Simulation summary

Formula; Space group; Case; Functional; Remark; Result; expt.
KGeAsI2; No. 187; external pressure of 1.5 GPa; DFT-LDA; -; N(E) within ~0.2 eV of E_F 1.126 states/eV per atom; -
PbSb; No. 187; -; DFT (PBE); -; N(E) within ~0.2 eV of E_F 0.576 states/eV per atom; -
Sn2S2SeTe; P3m1; -; DFT (PBE); -; N(E) within ~0.2 eV of E_F 0.237 states/eV per atom; -
HfZr5Au2Ag; Fmm2; +4.5% biaxial strain in the (001) plane, other dimensions held; DFT (PBEsol); -; "N(E) within ~0.2 eV of E_F 0.647 states/eV per atom; energy relative to the unstrained structure 60.86 meV per atom; mean biaxial stress (tension positive) 9.797 GPa"; -
Ta2Nb2WC5; No. 166; -; DFT-LDA; doubtful: the k-mesh, or the interpolation on it, may be too coarse; N(E) within ~0.2 eV of E_F 0.374 states/eV per atom; -
Ge2SbGaTe5; No. 156; biaxially strained by +1.5% in the (0001) plane; DFT-LDA; doubtful; N(E) within ~0.2 eV of E_F 0.251 states/eV per atom; -
ZrTiSi2; No. 31; biaxially strained by -2.4% in the (001) plane; DFT-LDA; -; N(E) within ~0.2 eV of E_F 0.309 states/eV per atom; -
WNb3; P4/mmm; -; DFT (PBE); -; N(E) within ~0.2 eV of E_F 1.087 states/eV per atom; -
Pb3Hg2Te5; No. 12; -; WC; doubtful; N(E) within ~0.2 eV of E_F 0.276 states/eV per atom; -
NiPt; No. 221; -; AM05; -; "N(E) within ~0.2 eV of E_F 1.646 states/eV per atom; mean Fermi speed 3.234 10⁵ m/s; energy per atom referenced to the CuPt-type structure 42.57 meV per atom"; -
Ti3Hf2C2N3; I4/mmm; +2.4% biaxial strain in the (001) plane, other dimensions held; DFT (PBE); -; "N(E) within ~0.2 eV of E_F 0.381 states/eV per atom; energy relative to the unstrained structure 21.62 meV per atom; mean biaxial stress (tension positive) 12.71 GPa"; -
Cu; Fm-3m; -; DFT (PBEsol); -; "N(E) within ~0.2 eV of E_F 0.297 states/eV per atom; mean Fermi speed 10.96 10⁵ m/s; intraband plasma frequency ω_p (isotropic average) 9.106 eV; orientationally averaged ρλ figure of merit 6.541 10⁻¹⁶ Ω m²"; plasma energy = 9.3 eV (bulk)